Simulation summary

With DFT-r2SCAN, we obtain for CrNiAs2 (Pnnm) a V_zz at the Cr nucleus of 2.00 ×10²¹ V/m², an asymmetry parameter of the electric field gradient at Cr of 0.53, a Cr quadrupolar coupling magnitude of 7.25 MHz, a highest zero-field quadrupole resonance frequency of the Cr nuclei of 3.79 MHz, a V_zz at the Ni nucleus of 1.89 ×10²¹ V/m² and an asymmetry parameter of the electric field gradient at Ni of 0.35.
Calculations on Pd4Cu5 (Immm) with DFT-r2SCAN yield a V_zz at the Pd nucleus of 1.19 ×10²¹ V/m², an asymmetry parameter of the electric field gradient at Pd of 0.91, a Pd quadrupolar coupling magnitude of 19.1 MHz and a highest zero-field quadrupole resonance frequency of the Pd nuclei of 5.12 MHz.
With DFT-r2SCAN, we obtain for RbZn(HSeO3)2Br (P2/c) a V_zz at the Rb nucleus of 2.78 ×10²¹ V/m², an asymmetry parameter of the electric field gradient at Rb of 0.98, a Rb quadrupolar coupling magnitude of 8.98 MHz, a highest zero-field quadrupole resonance frequency of the Rb nuclei of 5.16 MHz, a V_zz at the Zn nucleus of 4.26 ×10²¹ V/m² and an asymmetry parameter of the electric field gradient at Zn of 0.58.
With DFT-r2SCAN, we obtain for Ho3PON4 (I4/mcm) a V_zz at the P nucleus of -1.50 ×10²¹ V/m², an asymmetry parameter of the electric field gradient at P of 0.00, a V_zz at the O nucleus of 1.49 ×10²¹ V/m², an asymmetry parameter of the electric field gradient at O of 0.00, an O quadrupolar coupling magnitude of 0.922 MHz and a highest zero-field quadrupole resonance frequency of the O nuclei of 0.277 MHz.
With DFT-r2SCAN, we obtain for Pd4SbTe (Cmc21) a V_zz at the Sb nucleus of 14.6 ×10²¹ V/m², an asymmetry parameter of the electric field gradient at Sb of 0.14, a Sb quadrupolar coupling magnitude of 192 MHz, a highest zero-field quadrupole resonance frequency of the Sb nuclei of 57.3 MHz, a V_zz at the Te nucleus of -12.4 ×10²¹ V/m² and an asymmetry parameter of the electric field gradient at Te of 0.74.
Calculations on K3Y3PaS8 (R-3m) with r2SCAN+rVV10 yield a V_zz at the K nucleus of -1.66 ×10²¹ V/m², an asymmetry parameter of the electric field gradient at K of 0.35, a K quadrupolar coupling magnitude of 2.41 MHz, a highest zero-field quadrupole resonance frequency of the K nuclei of 1.23 MHz, a V_zz at the Y nucleus of 2.28 ×10²¹ V/m² and an asymmetry parameter of the electric field gradient at Y of 0.10.
Calculations on C5H9LuN2O8 (C2221) with r2SCAN+rVV10 yield a V_zz at the N nucleus of -4.96 ×10²¹ V/m², an asymmetry parameter of the electric field gradient at N of 0.50, a N quadrupolar coupling magnitude of 2.45 MHz, a highest zero-field quadrupole resonance frequency of the N nuclei of 2.14 MHz, a V_zz at the Lu nucleus of 8.74 ×10²¹ V/m² and an asymmetry parameter of the electric field gradient at Lu of 0.93.
Calculations on C17H16INO2 (P21) with r2SCAN+rVV10 yield a V_zz at the N nucleus of -8.47 ×10²¹ V/m², an asymmetry parameter of the electric field gradient at N of 0.31, a N quadrupolar coupling magnitude of 4.19 MHz, a highest zero-field quadrupole resonance frequency of the N nuclei of 3.47 MHz, a V_zz at the I nucleus of 107 ×10²¹ V/m² and an asymmetry parameter of the electric field gradient at I of 0.05.
Calculations on BiCu3Co4O12 (Im-3) with r2SCAN+U yield a V_zz at the Cu nucleus of -13.7 ×10²¹ V/m², an asymmetry parameter of the electric field gradient at Cu of 0.16, a Cu quadrupolar coupling magnitude of 72.8 MHz, a highest zero-field quadrupole resonance frequency of the Cu nuclei of 36.5 MHz, a V_zz at the Co nucleus of -1.21 ×10²¹ V/m² and an asymmetry parameter of the electric field gradient at Co of 0.84.
With r2SCAN+rVV10, we obtain for CuIn2Se3I (Cm) a V_zz at the Cu nucleus of 2.30 ×10²¹ V/m², an asymmetry parameter of the electric field gradient at Cu of 0.43, a Cu quadrupolar coupling magnitude of 12.2 MHz, a highest zero-field quadrupole resonance frequency of the Cu nuclei of 6.31 MHz, a V_zz at the I nucleus of 51.4 ×10²¹ V/m² and an asymmetry parameter of the electric field gradient at I of 0.67.
Calculations on Dy2OS2 (P21/c) with DFT-r2SCAN yield a V_zz at the O nucleus of -1.08 ×10²¹ V/m², an asymmetry parameter of the electric field gradient at O of 0.40, an O quadrupolar coupling magnitude of 0.670 MHz and a highest zero-field quadrupole resonance frequency of the O nuclei of 0.195 MHz.
Calculations on Y3MnAlS7 (P63) with DFT-r2SCAN yield a V_zz at the Al nucleus of -0.28 ×10²¹ V/m², an asymmetry parameter of the electric field gradient at Al of 0.00, an Al quadrupolar coupling magnitude of 0.994 MHz and a highest zero-field quadrupole resonance frequency of the Al nuclei of 0.298 MHz.
Calculations on LiLa3GeS7 (P63) with DFT-r2SCAN yield a V_zz at the Li nucleus of 0.00 ×10²¹ V/m², a V_zz at the La nucleus of -8.68 ×10²¹ V/m², an asymmetry parameter of the electric field gradient at La of 0.98, a La quadrupolar coupling magnitude of 43.3 MHz, a highest zero-field quadrupole resonance frequency of the La nuclei of 8.30 MHz and a V_zz at the Ge nucleus of -2.42 ×10²¹ V/m².
With DFT-r2SCAN, we obtain for SrMg2Pt (Cmcm) a V_zz at the Sr nucleus of 6.57 ×10²¹ V/m², an asymmetry parameter of the electric field gradient at Sr of 0.88, a Sr quadrupolar coupling magnitude of 48.5 MHz, a highest zero-field quadrupole resonance frequency of the Sr nuclei of 7.55 MHz, a V_zz at the Mg nucleus of 1.41 ×10²¹ V/m² and an asymmetry parameter of the electric field gradient at Mg of 0.59.
Calculations on Tl3Ac2PuS6 (C2/m) with r2SCAN+rVV10 yield a V_zz at the Ac nucleus of 15.8 ×10²¹ V/m² and an asymmetry parameter of the electric field gradient at Ac of 0.14.
With DFT-r2SCAN, we obtain for Rb2HPO3 (Pnma) a V_zz at the H nucleus of 1.58 ×10²¹ V/m², an asymmetry parameter of the electric field gradient at H of 0.02, a H quadrupolar coupling magnitude of 0.109 MHz, a highest zero-field quadrupole resonance frequency of the H nuclei of 0.083 MHz, a V_zz at the P nucleus of 2.86 ×10²¹ V/m² and an asymmetry parameter of the electric field gradient at P of 0.10.
With r2SCAN+rVV10, we obtain for LaAcS3 (Pnma) a V_zz at the La nucleus of -4.32 ×10²¹ V/m², an asymmetry parameter of the electric field gradient at La of 0.83, a La quadrupolar coupling magnitude of 21.5 MHz, a highest zero-field quadrupole resonance frequency of the La nuclei of 4.26 MHz, a V_zz at the Ac nucleus of -17.3 ×10²¹ V/m² and an asymmetry parameter of the electric field gradient at Ac of 0.49.
With r2SCAN+rVV10, we obtain for C8H12CuN18O6 (P-1) a V_zz at the Cu nucleus of -13.2 ×10²¹ V/m², an asymmetry parameter of the electric field gradient at Cu of 0.14, a Cu quadrupolar coupling magnitude of 70.4 MHz and a highest zero-field quadrupole resonance frequency of the Cu nuclei of 35.3 MHz.
With DFT-r2SCAN, we obtain for Pd2RuTe2 (Ibam) a V_zz at the Pd nucleus of 3.61 ×10²¹ V/m², an asymmetry parameter of the electric field gradient at Pd of 0.88, a Pd quadrupolar coupling magnitude of 57.7 MHz, a highest zero-field quadrupole resonance frequency of the Pd nuclei of 15.5 MHz, a V_zz at the Ru nucleus of -3.80 ×10²¹ V/m² and an asymmetry parameter of the electric field gradient at Ru of 0.71.
With DFT-r2SCAN, we obtain for Y4MnGe8 (Pmm2) a V_zz at the Mn nucleus of -1.33 ×10²¹ V/m², an asymmetry parameter of the electric field gradient at Mn of 0.80, a Mn quadrupolar coupling magnitude of 10.6 MHz and a highest zero-field quadrupole resonance frequency of the Mn nuclei of 2.90 MHz.
With DFT-r2SCAN, we obtain for Pd6Au5S (Immm) a V_zz at the S nucleus of 0.97 ×10²¹ V/m², an asymmetry parameter of the electric field gradient at S of 0.56, a S quadrupolar coupling magnitude of 1.63 MHz and a highest zero-field quadrupole resonance frequency of the S nuclei of 0.858 MHz.
Calculations on Cu2ZnSi (R3m) with DFT-r2SCAN yield a V_zz at the Zn nucleus of -2.34 ×10²¹ V/m², an asymmetry parameter of the electric field gradient at Zn of 0.00, a Zn quadrupolar coupling magnitude of 6.91 MHz, a highest zero-field quadrupole resonance frequency of the Zn nuclei of 2.07 MHz, a V_zz at the Si nucleus of -3.57 ×10²¹ V/m² and an asymmetry parameter of the electric field gradient at Si of 0.00.
Calculations on TlAg3HfS4 (P-43m) with r2SCAN+rVV10 yield a V_zz at the Tl nucleus of 0.00 ×10²¹ V/m², a V_zz at the Ag nucleus of -3.60 ×10²¹ V/m², an asymmetry parameter of the electric field gradient at Ag of 0.00, a V_zz at the Hf nucleus of 0.00 ×10²¹ V/m², a V_zz at the S nucleus of -4.36 ×10²¹ V/m² and an asymmetry parameter of the electric field gradient at S of 0.00.
Calculations on Ca2PbCdCl8 (P2/m) with r2SCAN+rVV10 yield a V_zz at the Cd nucleus of 2.29 ×10²¹ V/m² and an asymmetry parameter of the electric field gradient at Cd of 0.38.
With DFT-r2SCAN, we obtain for Ag6GeF12 (R-3) a V_zz at the Ag nucleus of 2.97 ×10²¹ V/m², an asymmetry parameter of the electric field gradient at Ag of 0.15, a V_zz at the Ge nucleus of 0.54 ×10²¹ V/m², an asymmetry parameter of the electric field gradient at Ge of 0.00, a Ge quadrupolar coupling magnitude of 2.58 MHz and a highest zero-field quadrupole resonance frequency of the Ge nuclei of 0.429 MHz.
With DFT-r2SCAN, we obtain for Mn2Ge (P63/mmc) a V_zz at the Ge nucleus of -3.73 ×10²¹ V/m², an asymmetry parameter of the electric field gradient at Ge of 0.91, a Ge quadrupolar coupling magnitude of 17.7 MHz and a highest zero-field quadrupole resonance frequency of the Ge nuclei of 2.74 MHz.
With DFT-r2SCAN, we obtain for Ti2GaSb3 (P-4m2) a V_zz at the Ti nucleus of -1.35 ×10²¹ V/m², an asymmetry parameter of the electric field gradient at Ti of 0.70, a Ti quadrupolar coupling magnitude of 8.08 MHz, a highest zero-field quadrupole resonance frequency of the Ti nuclei of 1.64 MHz, a V_zz at the Ga nucleus of -7.86 ×10²¹ V/m² and an asymmetry parameter of the electric field gradient at Ga of 0.00.
Calculations on NbMn2Co3 (Cmmm) with DFT-r2SCAN yield a V_zz at the Nb nucleus of -1.06 ×10²¹ V/m², an asymmetry parameter of the electric field gradient at Nb of 0.37, a Nb quadrupolar coupling magnitude of 8.24 MHz and a highest zero-field quadrupole resonance frequency of the Nb nuclei of 1.36 MHz.
Calculations on Tl2PdBr3F (Amm2) with r2SCAN+rVV10 yield a V_zz at the Tl nucleus of 2.97 ×10²¹ V/m², an asymmetry parameter of the electric field gradient at Tl of 0.77, a V_zz at the F nucleus of 11.1 ×10²¹ V/m² and an asymmetry parameter of the electric field gradient at F of 0.18.
Calculations on KTlReBr6 (P-31c) with r2SCAN+rVV10 yield a V_zz at the K nucleus of 1.12 ×10²¹ V/m², an asymmetry parameter of the electric field gradient at K of 0.00, a K quadrupolar coupling magnitude of 1.63 MHz, a highest zero-field quadrupole resonance frequency of the K nuclei of 0.813 MHz, a V_zz at the Tl nucleus of 4.15 ×10²¹ V/m² and an asymmetry parameter of the electric field gradient at Tl of 0.00.
Calculations on K2TeO4 (Fddd) with DFT-r2SCAN yield a V_zz at the K nucleus of -2.60 ×10²¹ V/m², an asymmetry parameter of the electric field gradient at K of 0.66, a K quadrupolar coupling magnitude of 3.79 MHz, a highest zero-field quadrupole resonance frequency of the K nuclei of 2.03 MHz, a V_zz at the Te nucleus of -2.61 ×10²¹ V/m² and an asymmetry parameter of the electric field gradient at Te of 0.98.
With DFT-r2SCAN, we obtain for Ca2PdCu3Ge4 (P-4m2) a V_zz at the Ca nucleus of 0.61 ×10²¹ V/m², an asymmetry parameter of the electric field gradient at Ca of 0.39, a Ca quadrupolar coupling magnitude of 0.604 MHz, a highest zero-field quadrupole resonance frequency of the Ca nuclei of 0.128 MHz, a V_zz at the Pd nucleus of 2.01 ×10²¹ V/m² and an asymmetry parameter of the electric field gradient at Pd of 0.00.